{"formula": "Mg7Ti9N16", "sg": "R-3m", "xc": "r2SCAN", "formation energy from the elements [eV/atom]": -1.62}
{"formula": "ZrTi2GeN", "sg": "Cmcm", "xc": "PBEsol", "formation energy from the elements [eV/atom]": -1.24}
{"formula": "SbAsO4", "sg": "P21/m", "xc": "r²SCAN+rVV10", "calculated monolayer Eg,dir − Eg [eV]": 0.02, "single-layer E_vac − E_VBM (E_vac − EF for a metal) [eV]": 6.99, "work function difference ΔΦ between the two faces of a free-standing layer [eV]": 0.00, "calculated band gap shift of the free-standing single layer relative to the bulk [eV]": 0.53, "net sheet magnetisation of a free-standing layer [μB per nm²]": 0}
{"formula": "Cd2ZnS3", "sg": "Imm2", "xc": "G₀W₀@r²SCAN (with r²SCAN's spin-orbit coupling added)", "calculated G₀W₀+SOC gap difference Eg(direct) − Eg(fundamental) [eV]": 0.00}
{"formula": "ScSbO3", "sg": "Pna21", "xc": "r2SCAN", "cell volume per atom [Å³ per atom]": 13.2}
{"formula": "Hf4C2NCl2", "sg": "P-3m1", "xc": "r²SCAN+D4", "formation energy from the elements [eV/atom]": -1.63}
{"formula": "Sc2(CN2)3", "sg": "R-3c", "xc": "r²SCAN+rVV10", "integrated infrared intensity per unit volume over the 1800–2500 cm⁻¹ region [km/mol per Å³]": 113.93}
{"formula": "TlPdTe", "sg": "Pnma", "xc": "r2SCAN", "cell volume per atom [Å³ per atom]": 26.8}
{"formula": "MgTe", "sg": "P4/nmm", "xc": "HSE06 with spin-orbit coupling", "offset of the lowest direct bandgap above the fundamental bandgap (HSE06 hybrid functional with spin–orbit interaction) [eV]": 0.00, "HSE06 band gap reduction due to spin-orbit coupling [eV]": 0.23}
{"formula": "Sr2Pd", "sg": "Pnma", "xc": "isotropic Eliashberg theory in r²SCAN", "Tc (isotropic Migdal–Eliashberg) [K]": 0.0}
{"formula": "Rh2H", "sg": "R-3m", "xc": "r2SCAN", "net transport spin polarization along the majority-spin direction [%]": -19, "minimum plasma frequency over all directions [eV]": 7.03, "largest principal plasma frequency [eV]": 8.01, "product of bulk resistivity and electron mean free path [10⁻¹⁶ Ω m²]": 4.4, "ρ × λ (best axis) [10⁻¹⁶ Ω m²]": 4.1, "(ρλ)_max (worst axis) [10⁻¹⁶ Ω m²]": 5.1}
{"formula": "ordered Ge0.5Si0.5N", "sg": "Pna21", "case": "temperature: 300", "xc": "Boltzmann equation in r²SCAN", "directionally averaged lattice contribution to the thermal conductivity at 300 K (DFT, r2SCAN) [W/m-K]": 55.0, "lowest directional κL at 300 K (r2SCAN, phonon BTE) [W/m-K]": 30.15, "ratio of maximum to minimum directional lattice thermal conductivity at 300 K from the Boltzmann transport equation with the r2SCAN functional": 2.43, "mean relative spectral width of the phonon modes at 300 K from Boltzmann transport theory at the r²SCAN level [%]": 0.42, "coherence fraction κC/(κP + κC) at 300 K from r2SCAN BTE calculations [%]": 0.30}